{"formula": "breakdown of CCHCHCHC already adsorbed on ruthenium (0001) into CHCHCHC* and adsorbed C", "xc": "harmonic transition-state theory on rev-vdW-DF2", "remark": "this method missed its lab check on barriers", "log10 of the forward rate coefficient in s⁻¹ at 200 °C": -4.2, "log10 of the forward rate coefficient in s⁻¹ at 300 °C": -1.2, "log10 of the forward rate coefficient in s⁻¹ at 400 °C": 0.9, "log₁₀(k_−1/s⁻¹), reverse step, per site with θ = 1 for each reacting adsorbate, T = 300 °C": 0.7}
{"formula": "TiNI3* + H* -> TiNI2* + HI* on N/Ti-terminated TiN (100)", "xc": "harmonic transition-state theory on rev-vdW-DF2", "remark": "this method missed its lab check on barriers", "log₁₀(k1/s⁻¹), forward step, per site with θ = 1 for each adsorbed reactant, T = 200 °C": -1.5, "log₁₀(k1/s⁻¹), forward step, per site with θ = 1 for each adsorbed reactant, T = 300 °C": 1.1, "log₁₀(k1/s⁻¹), forward step, per site with θ = 1 for each adsorbed reactant, T = 400 °C": 3.0, "log₁₀(k_−1/s⁻¹), reverse step, per site with θ = 1 for each reacting adsorbate, T = 300 °C": 11.9}
{"formula": "*CH2NC + *O → *CHNC + *OH on Mo(111)", "xc": "harmonic transition-state theory on rev-vdW-DF2", "remark": "this method missed its lab check on barriers", "log₁₀(k1/s⁻¹), forward step, per site with θ = 1 for each adsorbed reactant, T = 200 °C": 2.8, "log₁₀(k1/s⁻¹), forward step, per site with θ = 1 for each adsorbed reactant, T = 300 °C": 4.6, "log₁₀(k1/s⁻¹), forward step, per site with θ = 1 for each adsorbed reactant, T = 400 °C": 5.8, "log₁₀(k_−1/s⁻¹), reverse step, per site with θ = 1 for each reacting adsorbate, T = 300 °C": 6.8}
{"formula": "the reaction Al(C2H5)Cl* → AlCl* + C2H5* on Al-terminated Al3Ta(110)", "xc": "harmonic transition-state theory on r2SCAN+rVV10//rev-vdW-DF2", "remark": "the same calculation in rev-vdW-DF2 missed its lab check on barriers; no saddle, and the path may rise further", "log10 of the forward rate coefficient in s⁻¹ at 200 °C": 5.1, "log10 of the forward rate coefficient in s⁻¹ at 300 °C": 6.6, "log10 of the forward rate coefficient in s⁻¹ at 400 °C": 7.6, "log₁₀(k_−1/s⁻¹), reverse step, per site with θ = 1 for each reacting adsorbate, T = 300 °C": 13.1}
{"formula": "reaction MeCpH* → (MeCp)* + H* on Rh(211)", "case": "MeCpH: 1-methylcyclopentadiene", "xc": "harmonic transition-state theory on rev-vdW-DF2", "remark": "this method missed its lab check on barriers", "log10 of the forward rate coefficient in s⁻¹ at 200 °C": 7.6, "log10 of the forward rate coefficient in s⁻¹ at 300 °C": 8.5, "log10 of the forward rate coefficient in s⁻¹ at 400 °C": 9.2, "log₁₀(k_−1/s⁻¹), reverse step, per site with θ = 1 for each reacting adsorbate, T = 300 °C": 4.8, "log10 of the reactive sticking probability at 300 °C": 0.0}
{"formula": "reaction ScCp3* → ScCp2* + (Cp)* on Al/Sc-terminated Al3Sc(111)", "xc": "harmonic transition-state theory on RPBE//rev-vdW-DF2", "remark": "no saddle, as the path falls straight to the products", "log10 of the forward rate coefficient in s⁻¹ at 200 °C": 9.0, "log10 of the forward rate coefficient in s⁻¹ at 300 °C": 9.6, "log10 of the forward rate coefficient in s⁻¹ at 400 °C": 9.9, "log₁₀(k_−1/s⁻¹), reverse step, per site with θ = 1 for each reacting adsorbate, T = 300 °C": 6.9, "log10 of the reactive sticking probability at 300 °C": -6.6}
{"formula": "reaction SiF* → F* + Si* on Ni/Si-terminated NiSi(010) (axes b < a < c)", "xc": "harmonic transition-state theory on RPBE//rev-vdW-DF2", "log10 of the forward rate coefficient in s⁻¹ at 200 °C": 2.7, "log10 of the forward rate coefficient in s⁻¹ at 300 °C": 4.5, "log10 of the forward rate coefficient in s⁻¹ at 400 °C": 5.7, "log₁₀(k_−1/s⁻¹), reverse step, per site with θ = 1 for each reacting adsorbate, T = 300 °C": 5.5}
{"formula": "MoI4* + SiH3* → MoI3* + SiH3I* step on the (112) surface of tetragonal MoSi2 with Si termination", "xc": "harmonic transition-state theory on rev-vdW-DF2", "remark": "this method missed its lab check on barriers; a lower path, on which other bonds change too, may exist; no saddle, as the path falls straight to the products; further bonds break past the saddle", "log₁₀(k1/s⁻¹), forward step, per site with θ = 1 for each adsorbed reactant, T = 200 °C": 8.1, "log₁₀(k1/s⁻¹), forward step, per site with θ = 1 for each adsorbed reactant, T = 300 °C": 8.6, "log₁₀(k1/s⁻¹), forward step, per site with θ = 1 for each adsorbed reactant, T = 400 °C": 8.9, "log₁₀(k_−1/s⁻¹), reverse step, per site with θ = 1 for each reacting adsorbate, T = 300 °C": 2.8}